Computed values

formula; space group; functional; remark; magnetic moment [μB/atom]
B33 PdZr; -; r2SCAN; -; 0.0
InOTi3; Cmcm, no. 63; r²SCAN+rVV10; -; 0.0
CaGeN2; I-42d; r²SCANh; -; 0.0
double perovskite BiNdO6Sr2; -; r²SCAN+rVV10; 4f moments left out; 0.0